A Ga atom (bonded to 4 O; 3.91 Å from the defect) at an O vacancy (charge +2; the missing O was bonded to 1 In, 1 Ga and 1 Zn; nearest metals In at 2.1 Å, Zn at 2.3 Å, Ga at 2.6 Å, Ga at 3.7 Å and Ga at 3.9 Å) in amorphous In-Ga-Zn oxide (In:Ga:Zn = 1:2:1) was studied in r2SCAN (remark: such values missed their lab check; a learned potential made the glass), where its ⁷¹Ga quadrupolar coupling constant C_Q equals -13.4 MHz and its EFG asymmetry parameter η equals 0.52.
Within ωB97M-V/SMD//B3LYP-D4 with no outer waters, the [Zn(C10H12N2O8)(OH)]³⁻ anion in water (distorted octahedral, singlet, ligand bound by 2 amine N and 3 carboxyl O; ligand, in any protonation state: ethylenediaminetetraacetate) is found to have a net atomic charge of zinc from intrinsic atomic orbitals of 1.52 e, an intrinsic atomic orbital charge on the ethylenediaminetetraacetate ligand of -3.66 e, a net IAO charge on coordinated hydroxide of -0.86 e and a charge of the most positive hydrogen atom in the intrinsic atomic orbital basis of 0.359 e.
the reaction SiH3I* → SiH3* + I* on Si/Ti-terminated C54-TiSi2(131) (axes a < b < c) was studied in harmonic transition-state theory on rev-vdW-DF2 (remark: this method missed its lab check on barriers; it probably has a faster way to split; no saddle, as the path falls straight to the products), where its log10 k_fwd (s⁻¹) at 200 °C equals 13.0, its log10 k_fwd (s⁻¹) at 300 °C equals 13.1, its log10 k_fwd (s⁻¹) at 400 °C equals 13.1, its common logarithm of the rate constant of the back reaction in s⁻¹ per site, at 300 °C and unit coverages equals 3.6 and its log10 of the reaction probability per gas-surface collision at 300 °C equals 0.0.
a shorted capacitor of polar (Pca21) Hf0.5Zr0.5O2 (001) on Ti-ended TiN(111) and under Ir(111) (8 cation planes thick, ordered alloy, rock-salt TiN and fcc Ir strained to fit the film, abrupt single-domain model, polarization counted from cubic fluorite, at the bottom electrode) was studied in PBEsol on r2SCAN+rVV10 geometries (remark: the same calculation in r2SCAN+rVV10 missed its lab check; the top electrode is strained by up to 6.9%; includes any change in the interface's bonding), where its ΔΦB for electrons (P away from electrode − P toward electrode) equals 0.58 eV.
SiH4(ads) → SiH3(ads) + H(ads) on acetylacetonate-covered Ru(10-15) (1.8 ligands/nm²) (1.69 nm² cell, acac: acetylacetonate) was studied in harmonic transition-state theory on rev-vdW-DF2 (remark: this method missed its lab check on clean surfaces' barriers; an adsorbed state may be short-lived; it may split as it lands), where its log10 k_fwd (s⁻¹) at 200 °C equals 12.9, its log10 k_fwd (s⁻¹) at 300 °C equals 12.9 and its log10 k_fwd (s⁻¹) at 400 °C equals 12.9.
Within r2SCAN on HSE06 geometries, the complex formed by Hf-site Nb and O-site F (NbHf–FO) in monoclinic HfO2 (charge 0, spin 1, on the O site with 3 Hf at a mean 2.08 Å, about C1 symmetry, nucleus: O with 3 Hf at 2.12 to 2.24 Å and 1 Nb at 2.21 Å, 2.21 Å from the atom with the most spin) (remark: in a test radical the isotropic part was over 25% off the all-electron value) is found to have an isotropic ¹⁷O hyperfine constant A_iso of -2.56 MHz and an A_dip(¹⁷O) (A∥ = A_iso + 2A_dip) of -2.29 MHz.
the gas-phase abstraction Ni(EtCp)2 + F → Ni(cyclo[C(CHCH3)CHCHCHCH])(EtCp) + HF was studied in ωB97X-D3(BJ), where its S(TS) − S(separated reactants) at 298 K and 1 bar on the doublet spin surface equals -155.1 J/(mol K) and its ΔE_ZPE (doublet TS minus separated reactants) equals -4.6 kJ mol⁻¹.
The complex formed by the B vacancy and B-site Mg (VB–MgB) in zinc-blende BN (q = -1, S = 1/2, approximately C1 symmetry) was studied in PBEsol on HSE06 geometries (remark: the ground state is unsure), where its summed spin population Σρ(B) equals 0.02 electrons, its summed spin population Σρ(Mg) equals 0.00 electrons and its summed spin population Σρ(N) equals 0.98 electrons.
Within PBEsol, VAl3 (I4/mmm) (D0₂₂-type, [010] shear on (001), only the resolved shear stress nonzero) (remark: not checked against measurements; in r2SCAN an instability sets in before the peak) is found to have a critical engineering shear strain at the stress peak of 26.3 %.
Within r2SCAN, an O atom (bonded to 4 Zn at 1.87 to 2.16 Å) in amorphous Ga-Zn oxide (Ga:Zn = 1:5) (defect-free, quenched sample 5) (remark: such values missed their lab check; a learned potential made the glass) is found to have a NQCC C_Q for ¹⁷O of 2.49 MHz and an EFG asymmetry parameter η of 0.67.
Ag on Zn's site next to Ga on Zn's site in wurtzite ZnO (P63mc) (charge +1, spin 1/2, about C1 symmetry, nucleus: O with 4 Zn at 1.97 to 2.02 Å, 3.04 Å from the atom with the most spin) was studied in DD-PBE0 on HSE06 geometries, where its isotropic ¹⁷O hyperfine constant A_iso equals -8.74 MHz, its A_dip(¹⁷O) (A∥ = A_iso + 2A_dip) equals -2.42 MHz, its quadrupolar coupling constant χ of oxygen-17 equals 0.30 MHz and its Voronoi atomic spin population ρ equals 0.015 electrons.
the reaction CH3NCH* → CH2NCH* + H* on Al/Cu-terminated η2-CuAl(001) (axes b < c < a) was studied in optB88-vdW//rev-vdW-DF2 (remark: the same calculation in rev-vdW-DF2 missed its lab check; the barrier may be too low, as DFT didn't follow the whole path), where its intrinsic activation energy of the surface step, from the adsorbed reactant equals 1.09 eV.
The band of the rock of CH3 bonded to Si (mixed with the antisymmetric Si-C stretch of CH3 bonded to Si; Si-C stretch of CH3 bonded to Si; the 3rd highest in wavenumber of 3 such; 2 modes per cell) at the reacting site after the step O-H* + SiMe3(NMe2) → O-SiMe3* + HNMe2 on fully OH-covered Si-face 4H-SiC(0001) surface (one OH on each surface Si) (supercell cross-section 1.0 nm²) was studied in rev-vdW-DF2 (remark: an idealized termination; the product may have lower forms), where its harmonic vibrational frequency (intensity-weighted average) equals 655 1/cm.
Antisite disorder in Ni3Al (Pm-3m) (long-range order parameter 0.00, where 1 is ordered and 0 random, begun with parallel moments) was studied in LDA on PBEsol geometries (remark: any ferromagnetism of this host is weak, and may not be real), where its N(EF) equals 0.95 states/(eV atom) and its energy per atom relative to the perfect crystal equals 0.128 eV atom⁻¹.
Within r2SCAN on r2SCAN+rVV10 geometries, a C atom (bonded to 2 H, N and C; C-N 1.49 Å, C-C 1.52 Å) of intact adsorbed Hf(NEtMe)4 on (101)-oriented α-cristobalite SiO2 with 4.9 × 10¹⁴ surface F atoms/cm² (adsorption density 0.61 nm⁻²) is found to have a Bader atomic charge q(C) in the electronic ground state of 0.27 e, a Bader charge on core-ionised C, counting the hole's positive charge of -0.77 e and a Bader electrons gained by the adsorbate upon core-hole creation (overestimates the charge transfer) of 0.10.
An ordered monolayer of the phosphonic acid C12H24F3O3P (R-PO(OH)2 → RPO3H* + ½ H2, R = 12,12,12-trifluorododecyl) on bare Ta(110) substrate (4.35 molecules per square nanometre, with 1 in the computational cell) was studied in rev-vdW-DF2 (remark: this kind of calculation missed its lab check), where its molecular layer thickness, taken as the vertical distance from the uncoated surface's top atom to the layer's top atom, H not counted equals 16.7 Å.